Calculated properties

hydroxylated rutile SnO2(110), with 4.7 terminal OH and 4.7 bridging OH per nm², reaction OH* + BuSH → SBu* + H2O (BuSH = butanethiol), 1.29 nm² surface unit cell / r²SCAN+rVV10 (remark: sensitive to the slab's thickness) / bond distance of the new Sn-S bond in the final state: 2.48 Å